DFT results

DFT-LDA predicts that rhombohedral GeS4Sb2 [R-3m, no. 166] (+1% biaxial strain in the (0001) plane, other dimensions held) has a density of states within about 0.2 eV of the Fermi level of 0.404 states/eV per atom, an energy relative to the unstrained cell of 2.137 meV/atom and a mean in-plane stress, positive in tension of 1.608 GPa.

PBE+D3(BJ) gives trigonal Al2Ga5InSe8 [P3m1, no. 156] (+1.5% biaxial strain in the (0001) plane) a hole mass (harmonic mean over directions) of 0.220 m_e, an energy relative to the unstrained cell of 3.514 meV/atom and a mean in-plane stress, positive in tension of 1.499 GPa.